{"formula": "Ho4GaSe3", "sg": "Pm-3m, #221", "xc": "r2SCAN+rVV10", "width of the photon-energy interval showing hyperbolic behaviour [eV]": 0.00, "CIE 1976 a,b chroma": 10, "CIELAB lightness": 66, "color coordinate a*": 9, "b* color value (+ yellow, − blue)": 4, "minimum principal-axis plasma energy ħω_p,min [eV]": 3.51}